Calculations on a Ge dangling bond back-bonded to three Ge atoms near the HfO₂/Ge(001) interface (0.7 Å into the Ge from interface 2, the lower (001) face of Ge against HfO2, total charge 0, reaction: among the atoms of Ge• + HCl, a step that breaks Ge-Ge, Hf-O and O-H and forms Ge-H and Hf-Cl) with r2SCAN+rVV10 (remark: one path at one site in one model; the start was held apart, and is no minimum; not checked against measurements) yield an initial-state energy on the reaction path, measured from the bare neutral dangling bond and isolated HCl of -1.77 eV.
With RPBE, we obtain for a Si dangling bond back-bonded to three O atoms near the SiO₂/Si(001) interface (3.1 Å into the amorphous SiO2 from interface 1, total charge 0, reaction: Si• + HCl → Si-Cl + H) (remark: one path at one site in one model; not checked against measurements) an initial-state energy on the reaction path, measured from the bare neutral dangling bond and isolated HCl of 0.21 eV, an ETS relative to neutral DB + HCl(g) of 0.60 eV, a formation energy of the final state from the neutral dangling bond and gas-phase HCl of 0.10 eV and a ΔE(∞), reactants and products each at infinite separation of -0.07 eV.
With r2SCAN+rVV10, we obtain for a threefold-coordinated In atom (two P neighbors, one O neighbor, one dangling bond) near the Al₂O₃/In-terminated InP(001) interface (0.4 Å into the InP from interface 2, the lower cation-terminated (001) face of InP against Al2O3, total charge 0, reaction: In• + HCl → In-Cl + H) (remark: one path at one site in one model; the released atom ends up bonded, not free; may include a change elsewhere in the stack; not checked against measurements) an initial-state energy on the reaction path, measured from the bare neutral dangling bond and isolated HCl of -0.08 eV, an ETS relative to neutral DB + HCl(g) of 0.12 eV and a formation energy of the final state from the neutral dangling bond and gas-phase HCl of -1.50 eV.
With HISS, we obtain for silicon dangling bond with two Si neighbors and one O neighbor, near the interface between Si(001) and HfSiO₄ (0.6 Å into the Si from interface 2, the lower (001) face of Si against HfSiO4, total charge 0, reaction: Si• + HCl → Si-Cl + H) (remark: one path at one site in one model; the released atom ends up bonded, not free; an end point may not be fully relaxed; not checked against measurements) an initial-state energy on the reaction path, measured from the bare neutral dangling bond and isolated HCl of 0.79 eV.